| formula | space group | case | theory | remark | result |
|---|---|---|---|---|---|
| YZr2Rh3 | P4/mmm | - | GGA-PBEsol | - | bulk resistivity at room temperature 29 uOhm cm |
| LiNa$_{3}$Rb$_{2}$H$_{6}$ | C2, monoclinic | - | GGA-PBEsol | - | average ε$_{∞}$ 3.182; static refractive index n(0) averaged over directions 1.784 |
| AlZnY$_{2}$ | Fm-3m, cubic | - | r²SCAN | doubtful: two programs disagree under PBEsol | electron-phonon coupling strength λ 0.274 |
| AlTi$_{3}$C | Pm-3m, cubic | - | PBEsol+DMFT | - | largest persistent d-electron local moment in the paramagnet 0.119 μ_B; highest instantaneous on-site magnetic moment of the d electrons 1.602 μ_B; m*/m$_{band}$ 1.180 |
| α-tin selenide | - | ε_[100] = +1.6%, uniaxial | DFT-LDA | without LO-TO splitting | highest-frequency Γ mode without LO–TO splitting 180 cm^-1 |
| Cd$_{2}$CaSb$_{2}$ | P-3m1, trigonal | - | PET-OMAD-S (machine-learned potential) | - | bulk elastic modulus 44 GPa |
| WC-type tantalum arsenide | - | - | GGA-PBEsol | - | volume 17 Å3/atom |
| Nb4B2SnTe | P-6m2 | +2.4% uniaxial strain along [11-20] | MACE-MPA-0 (machine-learned potential) | - | volume 17 Å3/atom |